Computed values

Task: estimate the PBEsol result for HfIn3N4 (space group Pm-3m) (-0.8% biaxial strain in the (110) plane).
Answer: mean atomic volume 12.6 Å3/atom

Q: What does PBEsol+D3(BJ) give for Ag2CdSiTe4 (space group #121)?
A: The formation energy is -0.03 eV per atom.